Calculated properties

ωB97M-V//PBE0-D3(BJ) run on the gas-phase reaction [Zn(Me-amd)2]2 → 2 Zn(Me-amd)2, Me-amd: N,N'-dimethylacetamidinato (remark: not checked against measurements) finished: Gibbs energy of reaction at 298 K and 1 bar = 73 kJ/mol, Gibbs energy of reaction at 500 K and 1 bar = 28 kJ/mol, Gibbs energy of reaction at 700 K and 1 bar = -16 kJ/mol